Computed values

1. Ca₂ZnN₂ (C2/m, #12): r2SCAN shifted to the HSE06 gap n_∞ 2.46, ε_∞ 6.04, n at 589 nm 2.69, zero-frequency electronic birefringence Δn(0) 0.459, double refraction for 589 nm light 0.868, direct absorption onset at α = 1 μm⁻¹ 1.35 eV
2. Ba₂In₂O₅ (barium indium oxide) (Ima2, #46): r2SCAN shifted to the HSE06 gap n_∞ 1.98, ε_∞ 3.93, n at 589 nm 2.05, zero-frequency electronic birefringence Δn(0) 0.080, double refraction for 589 nm light 0.095, direct absorption onset at α = 1 μm⁻¹ 2.99 eV
3. Ra₆ThO₈ (Fm-3m, #225): r2SCAN shifted to the HSE06 gap n_∞ 1.88, ε_∞ 3.55, n at 589 nm 1.92, reciprocal dispersive power 31, direct absorption onset at α = 1 μm⁻¹ 4.13 eV, calculated optical absorption onset relative to E_g 0.56 eV
4. ZnIn2SnO6 (R3): r2SCAN shifted to the HSE06 gap n_∞ 1.99, ε_∞ 3.96, n at 589 nm 2.04, zero-frequency electronic birefringence Δn(0) 0.041, double refraction for 589 nm light 0.042, reciprocal dispersive power 25
5. HgMnS2 (R-3m): r2SCAN shifted to the HSE06 gap n_∞ 4.25, ε_∞ 18.1, n at 589 nm 4.03, zero-frequency electronic birefringence Δn(0) 0.081, double refraction for 589 nm light 0.993, direct absorption onset at α = 1 μm⁻¹ 0.78 eV
6. (H₃O)CF₃SO₃ (P2₁/c, #14): r2SCAN+rVV10 shifted to the HSE06 gap n_∞ 1.49, ε_∞ 2.22, n at 589 nm 1.50, zero-frequency electronic birefringence Δn(0) 0.056, double refraction for 589 nm light 0.057, reciprocal dispersive power 86
7. BaAlPbH (P3m1, #156): r2SCAN shifted to the HSE06 gap+SOC n_∞ 3.95, ε_∞ 15.6, n at 589 nm 4.37, zero-frequency electronic birefringence Δn(0) 0.932, double refraction for 589 nm light 0.501, direct absorption onset at α = 1 μm⁻¹ 0.61 eV
8. K₃Tl₃SnBr₈ (R-3m, #166): r2SCAN+rVV10 shifted to the HSE06 gap n_∞ 1.91, ε_∞ 3.66, n at 589 nm 1.98, zero-frequency electronic birefringence Δn(0) 0.021, double refraction for 589 nm light 0.025, reciprocal dispersive power 18
9. C₁₁H₈Br₂ (P-1, #2): r2SCAN+rVV10 shifted to the HSE06 gap n_∞ 1.95, ε_∞ 3.81, n at 589 nm 2.05, zero-frequency electronic birefringence Δn(0) 0.510, double refraction for 589 nm light 0.630, reciprocal dispersive power 12
10. CaAg2CoF6 (P21/c): r2SCAN+U shifted to the HSE06 gap n_∞ 1.62, ε_∞ 2.62, n at 589 nm 1.64, zero-frequency electronic birefringence Δn(0) 0.004, double refraction for 589 nm light 0.005, reciprocal dispersive power 48
11. La₃CuO₆ (Cmc2₁, #36): r2SCAN shifted to the HSE06 gap n_∞ 2.11, ε_∞ 4.44, n at 589 nm 2.30, zero-frequency electronic birefringence Δn(0) 0.096, double refraction for 589 nm light 0.191, direct absorption onset at α = 1 μm⁻¹ 2.24 eV
12. Cs₄Mg₃Cl₁₀ (I4/mmm, #139): r2SCAN+rVV10 shifted to the HSE06 gap n_∞ 1.70, ε_∞ 2.90, n at 589 nm 1.72, zero-frequency electronic birefringence Δn(0) 0.001, double refraction for 589 nm light 0.001, reciprocal dispersive power 50